tetragonal Ga₂Mo₂Nb (P4/mbm), (211) surface plane; r²SCAN+rVV10; work function: 4.53 eV
tetragonal CuPt₄CoFe₂ (P4mm); r2SCAN; formation energy: -0.26 eV/atom
orthorhombic Zn₃Pd₂Sr (Cmcm); r2SCAN; density: 7.23 g/cm³; energy above competing phases: 23 meV/atom; cohesive energy: 2.94 eV/atom; states at Fermi level: 0.37 per eV per atom
Ti3MoRe2 (Cmmm); r2SCAN; bulk modulus: 217 GPa
rhombohedral MgLi₆ (R3̄); r²SCAN+rVV10; shear modulus: 5 GPa; Young's modulus: 13 GPa
hexagonal CuHfGe (P6̄2m); r2SCAN; formation energy: -0.46 eV/atom
CaSc2Ti2Rh5 (P4/mmm); r2SCAN; bulk modulus: 138 GPa
Ca2AlNbO6 (P21/c); r²SCAN+rVV10; volume: 11.0 Å³/atom
CaLa2Te4 (P2/m); HSE06; calculated band gap: 1.35 eV
hexagonal Ru₃Mo (P6₃/mmc), isolated Sn solute atom; r2SCAN; heat of solution of Sn: 0.02 eV; heat of solution of Sn at saturation: 0.22 eV; change of volume by one atom of Sn: 6.0 Å³
orthorhombic V₂GdO₄ (Fddd), (001) surface plane; r²SCAN+U+rVV10; surface energy: 1.74 J/m2
monoclinic Zn₂Ge₂SbP₃ (C2); r²SCAN+rVV10; volume: 21.6 Å³/atom
tetragonal AlTi₄Ge₇ (I4̄m2), (112) surface plane; PBEsol; surface energy: 1.52 J/m2
hexagonal V₃Sr₅O₁₃ (P6₃/m); r2SCAN; largest atomic moment: 0.89 μB; magnetisation: 0.00 T; lead of parallel spins over the best other order: -5 meV per magnetic atom
tetragonal AlIr₅Sc₂B₂ (P4/mbm), (111) surface plane; r2SCAN; surface energy: 2.60 J/m2
tetragonal Ti₂HfGe (P4₂/n); r2SCAN; bulk modulus: 127 GPa
monoclinic Cd₂TeI₃ (P2₁/c), (102̄) surface plane, against: TiO2; r²SCAN+rVV10; semilocal ionisation energy: 6.61 eV; semilocal electron affinity: 4.43 eV
zinc-blende GaAs (F-43m), interstitial In; the study of a defect in DD-RSH-CAM (with r²SCAN's lattice and size correction); defect's deepest level by DD-RSH-CAM, from the nearer band edge: 0.52 eV
rhombohedral NbZr₃C₄ (R3̄m); PBEsol; density: 7.03 g/cm³; energy above competing phases: 7 meV/atom; states at Fermi level: 0.28 per eV per atom
monoclinic IrMg₂CuO₆ (P2₁/c), (100) surface plane; r2SCAN; surface energy: 1.28 J/m2
Bi6TiO8(PO4)2 (C2); r²SCAN+rVV10; density: 7.98 g/cm³; energy above competing phases: -17 meV/atom; cohesive energy: 4.93 eV/atom
rhombohedral LuKTe₂ (R3̄m); HSE06; calculated least direct gap: 3.14 eV
orthorhombic AuCa (Cmcm), (150) surface plane; r²SCAN+rVV10; surface energy: 0.89 J/m2
orthorhombic Ag₂SiSe₃ (Cmc2₁), As atom occupying a Se lattice site (As_Se); the study of a defect (r²SCAN+rVV10, along one configuration coordinate); room-temperature width of the acceptor's emission band: 0.18 eV
triclinic Cu₃CoSi₈P₁₂ (P1); r2SCAN; shear modulus: 61 GPa; Young's modulus: 154 GPa
cubic Y2O3 (Ia-3), (111) surface; r²SCAN+rVV10; surface energy: 1.23 J/m2; vs lab value: Y2O3 (cubic, Ia-3): mean surface energy 1.66 J/m² (surface enthalpy)
Cu2NiF9 (P321); r2SCAN; formation energy: -1.68 eV/atom
orthorhombic HgCo₅Y₁₂ (Immm); r2SCAN; largest atomic moment: 1.53 μB; magnetisation: 0.00 T; size of the spin polarisation at Fermi level: 0.00 %; lead of parallel spins over the best other order: -30 meV per magnetic atom
Mg2Ge3O8 (C2/m); DD-RSH-CAM with spin-orbit coupling; calculated excess of the least direct gap over the band gap by DD-RSH-CAM: 0.25 eV
orthorhombic Sn₄CaSr₂₃O₃₂ (Cmmm); r²SCANh; calculated band gap: 3.75 eV
monoclinic Tl₃KSe₂ (C2/m), (401) surface plane; r²SCAN+rVV10 (remark: perhaps lowered by a distortion); surface energy: 0.25 J/m2
cubic Ce₃LiSe₄ (Pm3̄m); r²SCAN+rVV10; volume: 26.4 Å³/atom